With GGA-PBEsol, we obtain for a (11-20) slab of wurtzite boron nitride (8.9 Å slab) a γ_surf of 2.6 J/m^2. With GGA-PBE, we obtain for a (110) slab of TaVC₂ in #123 (4.4 Å slab) a γ_surf of 1.6 J/m^2. Calculations on a (110) slab of rock-salt lead telluride in #225 (11.6 Å slab) with WC (remark: doubtful: it includes the strain energy of another functional's geometry) yield a γ_surf of 0.4 J/m^2. With LDA, we obtain for the (11-20) surface of KYF4 in R-3m (10.1 Å film) a γ_surf of 0.6 J/m^2. Calculations on a (010) slab of GaInSc₂N₄ in #11 (4.7 Å slab) with PET-MAD-S 1.6 (machine-learned potential) yield a γ_surf of 2.4 J/m^2. With PET-OMat-S (machine-learned potential), we obtain for the (100) surface of TiVO4 in P-421m (9.1 Å film) a γ_surf of 0.7 J/m^2. With SevenNet-0 (machine-learned potential), we obtain for the (11-20) surface of ZrTiInN in P-6m2 (4.8 Å film) a γ_surf of 1.5 J/m^2. With PET-MAD-S 1.6 (machine-learned potential), we obtain for a (11-20) slab of ZrBeB in #187 (8.5 Å slab) a γ_surf of 3.0 J/m^2. Calculations on a (010) slab of NiRb₂Te₂ in #71 (8.2 Å slab) with GGA-PBE yield a γ_surf of 0.3 J/m^2. With PET-OMat-S (machine-learned potential), we obtain for the (100) surface of CoPd in C2/m (13.1 Å film) a γ_surf of 1.5 J/m^2. With GGA-PBE, we obtain for a (11-20) slab of TaHfC₂ in #166 (4.8 Å slab) (remark: doubtful: it includes the strain energy of another functional's geometry) a γ_surf of 3.8 J/m^2. With GGA-PBE, we obtain for a (110) slab of VTi₃ZrN₅ in #107 (6.5 Å slab) a γ_surf of 1.1 J/m^2. With SCAN, we obtain for a (110) slab of tiemannite (mercury selenide) (13.0 Å slab) (remark: doubtful: it includes the strain energy of another functional's geometry) a γ_surf of 0.2 J/m^2. With GGA-PBEsol, we obtain for a (001) slab of Au₂Mn in #139 (8.6 Å slab) a γ_surf of 1.6 J/m^2. With PET-OMat-S (machine-learned potential), we obtain for a (010) slab of AuCoSi₂ in #26 (12.0 Å slab) a γ_surf of 1.2 J/m^2. With GGA-PBE, we obtain for a (100) slab of HgCaF₄ in #65 (10.9 Å slab) (remark: doubtful: it includes the strain energy of another functional's geometry) a γ_surf of 0.3 J/m^2.